crystal & space group & method & remark & result \\
\hline
tetragonal AgGaO₂ & I4̄2d, tetragonal & optPBE-vdW & doubtful: it includes the strain energy of another functional's geometry & formation energy per atom -1.3 eV/atom \\
monoclinic HfSn₂PtSe₈ & Cm, monoclinic & r2SCAN+D3(BJ) & - & hole eff. mass (directional harmonic avg.) 0.537 m₀ \\